Simulation summary

## SiO$_2$(101) (α-cristobalite, single SiOH: 4.9 nm⁻²), adsorbed product of the step O-Hf(MeCp)2(OMe)* + H → O-Hf(MeCp)2* + MeOH (earlier: Hf(MeCp)2Me(OMe) binds at O-H and loses Me as CH4), coverage 0.61 per nm²
r2SCAN on r2SCAN+rVV10 geometries results
remark: the product may have lower forms
ΔE$_{vac}$ relative to the adsorbate-free surface: -0.42 eV